c-CeO2(111) (fluorite, Fm-3m, free-standing slab, 2 cation layers), bare surfaces; r2SCAN on r2SCAN+rVV10 geometries (remark: not checked against measurements); γ_surf (mean of both faces): 0.84 J/m2; energy relative to the bulk cubic (fluorite, Fm-3m) phase: 668.2 meV per cation; absolute difference in E_vac between the top and bottom surfaces: 0.00 eV
nonpolar o-phase (Pbcn) Hf0.5Zr0.5O2 (010) film with 4 layers of metal ions and vacuum on both sides, indexing cell: 4.9 × 5.7 × 5.2 Å, cation order: alternating Hf/Zr planes, adsorbates: none; r2SCAN on r2SCAN+rVV10 geometries (remark: not checked against measurements); γ_surf (mean of both faces): 1.39 J/m2; E − E(bulk monoclinic P21/c): 665.5 meV per cation; E(parent bulk) − E(monoclinic P21/c bulk): 107.4 meV per cation; absolute difference in E_vac between the top and bottom surfaces: 0.17 eV
freestanding (111)-oriented monoclinic ZrO2 (P21/c) thin film with a thickness of 3 cation layers, 4 H2O adsorbed on each surface per 49 Å² cell; HSE06 on r2SCAN+rVV10 geometries (remark: the same calculation in r2SCAN+rVV10 missed its lab check); γ_surf (mean of both faces, relative to the crystal and free H2O at 0 K): -0.08 J/m2; binding energy per adsorbed H2O relative to the pristine film (negative for favorable binding): -1.010 eV
freestanding (-101)-oriented monoclinic HfO2 (P21/c) thin film with a thickness of 8 cation layers, O → 2 F substitution, 3 per 35 Å² on each side; LDA on r2SCAN+rVV10 geometries (remark: not checked against measurements); γ_surf (mean of both faces, relative to the crystal and free HF and H2O at 0 K): -0.96 J/m2; E − E_ref (ref.: bulk monoclinic P21/c with isolated HF and H2O at 0 K): -258.6 meV per cation; ΔE per O → 2 F exchange vs. the bare slab (HF in, H2O out, negative if favorable): -1.926 eV; absolute difference in E_vac between the top and bottom surfaces: 0.01 eV
VSi2 (vanadium disilicide) in P6_222, (10-12) face, outer planes as cut: VSi/V/VSi/Si at depths of 0.0/0.4/0.8/1.2 Å; optB88-vdW//rev-vdW-DF2 (remark: not checked against measurements); γ_surf (at mid-range chemical potentials): 2.82 J/m2
freestanding anatase-phase (I41/amd) TiO2 nanosheet with (101) faces and 4 cation layers, bare surfaces; one-shot HSE06 on r2SCAN+rVV10 orbitals and geometries (remark: not checked against measurements); γ_surf (mean of both faces): 0.57 J/m2
Pbcn SnO2 (001) slab model (α-PbO2 prototype, 7 cation layers, no substrate), indexing cell: 4.7 × 5.7 × 5.2 Å, adsorbates: none; r2SCAN+rVV10 (remark: not checked against measurements); γ_surf (mean of both faces): 1.94 J/m2; relative energy with respect to the bulk rutile phase (P42/mnm): 509.9 meV per cation; energy of the bulk counterpart above bulk rutile (P42/mnm): 41.3 meV per cation; absolute difference in E_vac between the top and bottom surfaces: 0.00 eV
a free-standing (100) film of 6 cation layers cut from β (C2/m) Ga2O3, indexed on a 12.2 × 3.0 × 5.8 Å cell, 2×1 cell, with 2 NH3 taken up on each face per 35 Å² cell; LDA on r2SCAN+rVV10 geometries (remark: not checked against measurements); γ_surf (mean of both faces, relative to the crystal and free NH3 at 0 K): 0.00 J/m2; energy relative to the bulk β (C2/m) phase and free NH3 at 0 K: 0.0 meV per cation; binding energy per adsorbed NH3 relative to the pristine film (negative for favorable binding): -0.854 eV
Pd2Si (dipalladium silicide) in P-62m, (10-10) face, outer planes as cut: Pd/Pd/Si/Pd at depths of 0.0/1.2/1.5/1.9 Å; r2SCAN+rVV10//rev-vdW-DF2 (remark: not checked against measurements); γ_surf (at mid-range chemical potentials): 2.14 J/m2
free-standing wurtzite (P6_3mc) ZnO(10-10) slab with 6 cation layers, 2×1 lateral supercell (A = 34 Å²), top and bottom surfaces each carrying 3 HF; LDA on r2SCAN+rVV10 geometries (remark: not checked against measurements); γ_surf (mean of both faces, relative to the crystal and free HF at 0 K): -0.96 J/m2; relative energy (bulk P63mc wurtzite plus free HF at 0 K set to zero): -168.4 meV per cation; binding energy per adsorbed HF relative to the pristine film (negative for favorable binding): -1.466 eV
TiN in Fm-3m, (3 -1 1) surface, unreconstructed, vicinal to (100), second lowest-energy edge termination in PBEsol at midway chemical potentials, whose least coordinated atom is Ti with 3 neighbours, with 0.5 fewer N atoms per period than the crystal and its terraces would have; r2SCAN+rVV10 on rescaled PBEsol geometries (remark: not checked against measurements; run without spin, though a magnetic state lies lower); γ_surf (chemical potentials midway between the pure elements' limits): 3.32 J/m2
free-standing wurtzite (P6_3mc) AlN(10-10) slab with 6 cation layers, 2×1 lateral supercell (A = 31 Å²), top and bottom surfaces each carrying 2 HF; LDA on r2SCAN+rVV10 geometries (remark: not checked against measurements); γ_surf (mean of both faces, relative to the crystal and free HF at 0 K): -1.33 J/m2; relative energy (bulk P63mc wurtzite plus free HF at 0 K set to zero): -213.6 meV per cation; binding energy per adsorbed HF relative to the pristine film (negative for favorable binding): -3.653 eV
free-standing (0001) film of 5 cation layers cut from layered hexagonal (P63/mmc) GaN, indexing cell: 3.3 × 3.3 × 4.7 Å, adsorbates: none; r2SCAN+rVV10 (remark: not checked against measurements); γ_surf (mean of both faces): 0.64 J/m2; excess energy over wurtzite bulk (P63mc): 643.1 meV per cation; energy of the crystal that it was cut from relative to the bulk wurtzite (P63mc) phase: 491.3 meV per cation; absolute difference in E_vac between the top and bottom surfaces: 0.02 eV
a free-standing (101) film of 6 cation layers cut from rutile (P42/mnm) GeO2, at -2% biaxial strain, bare; PBEsol on r2SCAN+rVV10 geometries (remark: not checked against measurements); γ_surf (mean of both faces, relative to the equally strained crystal): 1.54 J/m2; energy relative to the bulk rutile (P42/mnm) phase without strain: 402.4 meV per cation; energy of the equally strained crystal that it was cut from relative to the bulk rutile (P42/mnm) phase without strain: 44.8 meV per cation; absolute difference in E_vac between the top and bottom surfaces: 0.00 eV
NiSi2 (nickel disilicide) in Fm-3m, (331) face, outer planes as cut: Si/Ni/Si/Si at depths of 0.0/0.3/0.6/1.2 Å; optB88-vdW//rev-vdW-DF2 (remark: not checked against measurements; in this method the crystal is unstable against its neighbouring phases); γ_surf: 1.19 J/m2
Cu (copper) in Fm-3m, (320) face, vicinal to (110), no surface reconstruction; RPBE on rescaled PBEsol geometries (remark: not checked against measurements); γ_surf: 1.36 J/m2 [measured: Cu (Fm-3m): mean surface energy = 1.75 J/m² (in ultra high vacuum or helium)]
NbSi2 (niobium disilicide) in P6_422, (10-10) face, outer planes as cut: Nb/Si2/Si/Nb2 at depths of 0.0/0.7/1.3/2.1 Å; RPBE//rev-vdW-DF2 (remark: not checked against measurements); γ_surf (at mid-range chemical potentials): 2.28 J/m2
TiSi (titanium monosilicide) in Pnma, (110) face, outer planes as cut: Si/Si/Ti/Ti at depths of 0.0/0.3/0.7/1.2 Å, axes: 6.5 × 3.6 × 5.0 Å; rev-vdW-DF2 (remark: not checked against measurements); γ_surf (at mid-range chemical potentials): 2.12 J/m2; γ_surf (Si-poor limit): 2.21 J/m2; γ_surf (Si-rich limit): 2.02 J/m2
RuSi (ruthenium monosilicide) in Pm-3m, (110) face; RPBE//rev-vdW-DF2 (remark: not checked against measurements); γ_surf: 1.39 J/m2
PtSi (platinum monosilicide) in Pnma, (101) face, outer planes as cut: Pt/Pt/Si/Si at depths of 0.0/0.1/0.2/0.9 Å, axes: 5.7 × 3.6 × 6.0 Å; r2SCAN+rVV10//rev-vdW-DF2 (remark: not checked against measurements); γ_surf: 1.69 J/m2